When boron on a lattice site paired with zinc on a lattice site in diamond cubic silicon in Fd-3m (charge 0, spin 1/2, about Cs symmetry, nucleus: Si with 3 Si at 2.32 to 2.36 Å and 1 Zn at 2.42 Å, with the most spin, mean of 2 alike) is calculated with r²SCAN on HSE06 geometries (remark: the ground state is unsure; probably depends on the cell's size; the isotropic part lacks core polarization), the isotropic ²⁹Si hyperfine coupling a is -47.3 MHz and the axial ²⁹Si hyperfine coupling b (A∥ = a + 2b) is -17.3 MHz.